According to DFT (r2SCAN), an Oᵢ center in MgO [Fm3̄m, no. 225] (q = -2) (remark: such values missed their lab check, which had only other elements; the frozen core may make Mg's shifts 10 to 20% too large) has a Mg 2p core-electron binding energy shift ΔCEBE referenced to defect-free bulk (initial-state model, mean of 4 atoms at a distance of 1.8 Å from the defect centre) of -1.56 eV.